regular C-C bond with added H near the interface of SiO2 on the polar faces of 4H-SiC (model 4), 4H-SiC(0001) Si-face/SiO₂, interface no. 1, 1.1 Å on the semiconductor side by HSE06 (remark: one site in one model; the defect moves or rebonds away from this site; not checked against measurements) → binding energy (positive if bound) relative to interstitial H 7.2 Å into the 4H-SiC (Fermi level at the CBM of 4H-SiC) 1.09 eV